Computed values

| Formula | Case | Method | Remark | Result |
|---|---|---|---|---|
| H2PO4⁻-mediated Si–N bond breaking in the Si(NH2)(OH)2-N(SiH3)2 cluster model of silicon nitride in water | 3 further explicit waters, etchant at 1 mol/L, associative path | r2SCAN-D4/SMD//B3LYP-D4 | this method missed its lab check; probably overstates the barrier, as another protonated group would leave first; ωB97M-V's Si-N barriers are far below those from measured etch rates | Gibbs energy of activation at 25 °C taken as the largest increase from the reactants or any preceding minimum 34.2 kJ/mol; decadic logarithm of the Eyring–Polanyi rate per bond in s⁻¹ at 25 °C with etchant at 1 mol dm⁻³ 6.8 |
| Si–Si scission by aqueous NH4⁺/HF2⁻ in SiH2(OH)-SiH3 (Si cluster model) | 3 further explicit waters, etchant at 1 mol/L, its parts already together, a second alternative to the lowest path found, associative path | PBE0-D3(BJ)/SMD//B3LYP-D4 | this method missed its lab check | Gibbs energy of activation at 25 °C taken as the largest increase from the reactants or any preceding minimum 80.4 kJ/mol |
| Ge–Si bond oxidation in Ge(OH)F2-SiH3 (SiGe model cluster) by aqueous HO2⁻ | 3 further explicit waters, etchant at 1 mol/L, multistep oxidation | ωB97M-V/C-PCM//B3LYP-D4 | this method missed its lab check; ωB97M-V's barriers for Ge and SiGe are far above those from measured etch rates | ΔG‡ at 25 °C (maximum rise in G from the reactants or any prior on- or off-path minimum) 84.6 kJ/mol; decadic logarithm of the Eyring–Polanyi rate per bond in s⁻¹ at 25 °C with etchant at 1 mol dm⁻³ -2.0 |
| the aqueous cleavage of the B-O bond of BF2-OSi(OH)3 (a cluster model of borosilicate glass) by water (helped by H3PO4) | 3 further explicit waters, etchant at 1 mol/L, associative path | r2SCAN-D4/SMD//B3LYP-D4 | this method missed its lab check; a deeper minimum may come first, from which it would be higher | Gibbs energy of activation at 25 °C taken as the largest increase from the reactants or any preceding minimum 45.3 kJ/mol; decadic logarithm of the Eyring–Polanyi rate per bond in s⁻¹ at 25 °C with etchant at 1 mol dm⁻³ 4.9 |
| aqueous cleavage of the Si-O bond of Si(OSiH3)2(SiH3)-OSiH3 (a cluster model of silicon's native oxide) by H3PO4 | 3 further explicit waters, etchant at 1 mol/L, associative path | LC-ωPBE-D3(BJ)/SMD//B3LYP-D4 | this method missed its lab check | Gibbs energy of activation at 25 °C taken as the largest increase from the reactants or any preceding minimum 73.7 kJ/mol; decadic logarithm of the Eyring–Polanyi rate per bond in s⁻¹ at 25 °C with etchant at 1 mol dm⁻³ -0.1 |
| acidic Si–O hydrolysis (cluster: Si(CH3)2(OH)-OH, model for: low-k SiCOH, etchant: aq. H3O⁺) | 3 further explicit waters, etchant at 1 mol/L, associative path | ωB97M-V/SMD//B3LYP-D4 | this method missed its lab check; probably too high, as the hydronium must stay beside the bond | Gibbs energy of activation at 25 °C taken as the largest increase from the reactants or any preceding minimum 73.8 kJ/mol; decadic logarithm of the Eyring–Polanyi rate per bond in s⁻¹ at 25 °C with etchant at 1 mol dm⁻³ -0.1; Eyring log(k2/M⁻¹ s⁻¹) per bond at 25 °C and infinite dilution -0.1 |
| the aqueous cleavage of the B-O bond of BF2-OSi(OH)3 (a cluster model of borosilicate glass) by two HF | 3 further explicit waters, etchant at 1 mol/L, its parts already together, an alternative to the lowest path found, associative path | ωB97M-V/C-PCM//B3LYP-D4 | this method missed its lab check; rough, as a constrained structure stands in for a saddle | Gibbs energy of activation at 25 °C taken as the largest increase from the reactants or any preceding minimum 79.5 kJ/mol |
| HF-induced splitting of Zr(OH)3-OZr(OH)3 (ZrO2 model cluster) at its Zr–O bond under aqueous conditions | 2 further explicit waters, etchant at 1 mol/L, a path on which the metal first binds the new group | r2SCAN-D4/SMD//B3LYP-D4 | this method missed its lab check; the metal has fewer neighbors than in many solids, so may react far more easily than its film; the metal may hold too few waters; ωB97M-V's barriers on metals are below measured ones; forms with a further bridge, which can be much lower, were left out | Gibbs energy of activation at 25 °C taken as the largest increase from the reactants or any preceding minimum 49.4 kJ/mol; decadic logarithm of the Eyring–Polanyi rate per bond in s⁻¹ at 25 °C with etchant at 1 mol dm⁻³ 4.1 |
| HO2⁻-induced Si–O scission in SiF3-OSi(OH)3 (a cluster mimicking SiO2) in aqueous medium via a pathway that preserves the reagent's O–O bond | 3 further explicit waters, etchant at 1 mol/L, an alternative to the lowest path found, associative path | ωB97M-V/C-PCM//B3LYP-D4 | this method missed its lab check; the vibrations don't confirm a saddle | Gibbs energy of activation at 25 °C taken as the largest increase from the reactants or any preceding minimum 53.8 kJ/mol |
| oxidation by aqueous H2O2 of the Si–Si bond in silicon modeled as a SiH2(SiH3)–SiH3 cluster | 6 further explicit waters, etchant at 1 mol/L, multistep oxidation | ωB97M-V/SMD//B3LYP-D4 | this method missed its lab check | Gibbs energy of activation at 25 °C taken as the largest increase from the reactants or any preceding minimum 123.3 kJ/mol; decadic logarithm of the Eyring–Polanyi rate per bond in s⁻¹ at 25 °C with etchant at 1 mol dm⁻³ -8.8; Eyring log(k2/M⁻¹ s⁻¹) per bond at 25 °C and infinite dilution -8.8 |
| oxidation of the Ge-Ge bond in the Ge(GeH3)2(OH)-GeH3 cluster (a model for germanium) by H2O2 in the presence of HCl in aqueous medium | 3 further explicit waters, etchant at 1 mol/L, its parts already together, one-step oxidation | ωB97M-V/SMD//B3LYP-D4 | this method missed its lab check; ωB97M-V's barriers for Ge and SiGe are far above those from measured etch rates | Gibbs energy of activation at 25 °C taken as the largest increase from the reactants or any preceding minimum 128.2 kJ/mol; log10 of the Eyring rate constant per bond (s⁻¹) at 25 °C and 1 M preassociated etchant -9.7 |
| the aqueous cleavage of the Si-Si bond of Si(OH)3-SiH2PH2 (a cluster model of phosphorus-doped silicon) by HF | 3 further explicit waters, etchant at 1 mol/L, associative path | ωB97M-V/C-PCM//B3LYP-D4 | this method missed its lab check | Gibbs energy of activation at 25 °C taken as the largest increase from the reactants or any preceding minimum 79.5 kJ/mol; decadic logarithm of the Eyring–Polanyi rate per bond in s⁻¹ at 25 °C with etchant at 1 mol dm⁻³ -1.1 |
| aqueous oxidation of the Si-H bond of SiH2(SiH3)-H (a cluster model of silicon) by H2O2 with HF | 3 further explicit waters, etchant at 1 mol/L, its parts already together, multistep oxidation | LC-ωPBE-D3(BJ)/SMD//B3LYP-D4 | this method missed its lab check | Gibbs energy of activation at 25 °C taken as the largest increase from the reactants or any preceding minimum 153.6 kJ/mol; log10 of the Eyring rate constant per bond (s⁻¹) at 25 °C and 1 M preassociated etchant -14.1 |
| HF2⁻-mediated Si–N bond breaking in the Si(NH2)3-NH2 cluster model of silicon nitride in water | 1 further explicit water, etchant at 1 mol/L, associative path | LC-ωPBE-D3(BJ)/SMD//B3LYP-D4 | this method missed its lab check; with so few waters the barrier may be far off; ωB97M-V's Si-N barriers are far below those from measured etch rates | Gibbs energy of activation at 25 °C taken as the largest increase from the reactants or any preceding minimum 59.8 kJ/mol; decadic logarithm of the Eyring–Polanyi rate per bond in s⁻¹ at 25 °C with etchant at 1 mol dm⁻³ 2.3 |
| HF(aq) with H3O⁺(aq) cleaving the Si-Si bond of Si(OH)F-Si on an edge of a ten-atom silicon cluster capped with H modelling a (100) surface | 3 further explicit waters, etchant at 1 mol/L, its parts already together, associative path | ωB97M-V/SMD//B3LYP-D4 | this method missed its lab check | Gibbs energy of activation at 25 °C taken as the largest increase from the reactants or any preceding minimum 81.7 kJ/mol; log10 of the Eyring rate constant per bond (s⁻¹) at 25 °C and 1 M preassociated etchant -1.5 |
| breaking of the Si–O bond by aqueous H3PO4 plus H3O⁺ in a Si(NH2)(OH)2-OSiH3 cluster representing silicon oxynitride | 3 further explicit waters, etchant at 1 mol/L, its parts already together, associative path | ωB97M-V/C-PCM//B3LYP-D4 | this method missed its lab check; B3LYP-D4 and ωB97M-V disagree, so the saddle may be misplaced | Gibbs energy of activation at 25 °C taken as the largest increase from the reactants or any preceding minimum 39.9 kJ/mol; log10 of the Eyring rate constant per bond (s⁻¹) at 25 °C and 1 M preassociated etchant 5.8 |